compound, space group, functional, result
K₃Gd₃P₄S₁₆, C2/c, r2SCAN+rVV10, average electron effective mass 13.00 m₀
La₃ScIn₁₂, P4/mmm, DFT (r2SCAN), average QTAIM atomic volume of La 23.7 Å^3; average QTAIM atomic volume of Sc 13.8 Å^3; average QTAIM atomic volume of In 27.6 Å^3
C14H8F6N2, P21/c, r2SCAN + SOC, spin-orbit-induced spin splitting in the valence band 0.00 meV; k-linear spin-splitting coefficient of the valence band 0.00 eV Å; conduction-band spin splitting Δ_c 0.00 meV; conduction-band spin-splitting coefficient α 0.00 eV Å
BaNiAuGa₂, P4/nmm, DFT (r2SCAN), average QTAIM atomic volume of Ba 25.1 Å^3; average QTAIM atomic volume of Ni 17.1 Å^3; average QTAIM atomic volume of Au 27.9 Å^3; average QTAIM atomic volume of Ga 17.8 Å^3
Sr₆CuRu₂O₁₂, C2/m, r2SCAN shifted to the HSE06 gap, calculated excess of the optical onset over the energy gap 0.11 eV; direct absorption onset at α = 10 μm⁻¹ 3.25 eV; absorption coefficient at 589 nm from direct transitions 0.00 per μm; ideal PCE at 0.5 μm absorber thickness (direct transitions only) 7.9 %
Ca₂SnO₂S₂, C2/m, r2SCAN shifted to the HSE06 gap, 589 nm refractive index along an indicatrix axis inclined at 21° to a 2.14; RI at 589 nm (12° from the c axis) 2.29; index of refraction for b-polarized light (589 nm) 2.36
Mg₂NiAu, P4/mmm, DFT (r2SCAN), shear modulus 37.7 GPa; E-modulus 99.6 GPa; Poisson's coefficient ν 0.32; density 8.08 g/cc; hydrostatic bulk modulus 92.2 GPa; universal elastic anisotropy (A_U) 3.3
Ca₂YRuO₆, P2₁/c, DFT (r2SCAN), ΔE to next VB (same spin) 0.09 eV
HfZrIn, I4mm, DFT (r2SCAN), absorptive part ε_2 of the interband dielectric function averaged from 800 to 2500 nm 24
YScP, I4/mmm, DFT (r2SCAN), bulk modulus B 84 GPa
C4H12O3P2, C2/c, r2SCAN+rVV10, formation energy per atom -0.64 eV atom⁻¹
Cu2PS5, P1, r2SCAN+rVV10, shear modulus 18.1 GPa; E-modulus 45.6 GPa; Poisson's coefficient ν 0.26; density 3.28 g/cc; hydrostatic bulk modulus 28.1 GPa; universal elastic anisotropy (A_U) 1.9
Pa₂SnS₆, C2/c, r2SCAN+rVV10, hole effective mass at 16 degrees from the crystallographic a direction 0.64 m₀; hole effective mass at 16° from the normal to the ab plane 2.6 m₀; hole effective mass along [010] 5.9 m₀
CeAg2Si2, I4/mmm, DFT (r2SCAN), ρλ product along the least favorable axis 24.7 ×10⁻¹⁶ Ω m²
Pb3V2O8, R-3m, DFT (r2SCAN), splitting of the top two valence bands 0.41 eV
Y₅Ni₂Sn, I4/mcm, DFT (r2SCAN), Fermi-level density of states g(E_F) in the presence of SOC 0.90 per eV per atom
Cs₂KPa₃S₈, Cm, r2SCAN+rVV10, formation energy per atom -1.74 eV atom⁻¹
Fe₃PdAl₄, P2/m, DFT (r2SCAN), logarithmic derivative of the magnetic moment with respect to volume 1.39; hydrostatic bulk modulus 130 GPa
La₂Zn₃Sn, Fmmm, DFT (r2SCAN), average QTAIM atomic volume of La 24.4 Å^3; average QTAIM atomic volume of Zn 22.2 Å^3; average QTAIM atomic volume of Sn 32.7 Å^3
zircon-type PbThV₂O₈, I4̄m2, r2SCAN shifted to the HSE06 gap, static index of refraction (electronic only) 2.14; high-frequency dielectric constant ε_∞ 4.59; index of refraction at 589 nm 2.22; birefringence Δn at long wavelengths 0.185; Δn at 589 nm 0.207; Abbe number 20
C₆H₃B₃F₉K₃, P1̄, r2SCAN+rVV10, electron DOS mass m_de 14 m₀; N_c at 300 K 1.3e+21 cm^-3; ΔE to next CB 0.00 eV; density of states effective mass of holes 19 m₀; 300 K effective density of valence-band states N_V 2e+21 cm^-3; splitting of the top two valence bands 0.02 eV
Y3FeAl3Ge2, P-62m, DFT (r2SCAN), logarithmic derivative of the magnetic moment with respect to volume 1.27; hydrostatic bulk modulus 89.5 GPa
ZnV3(P2O7)2, P21/c, hybrid DFT (HSE06), size of the largest magnetic moment inside any vanadium atomic sphere 2.23 μ_B
C₁₀H₁₀N₂O₄, P1̄, hybrid DFT (HSE06), calculated band gap E_g 3.94 eV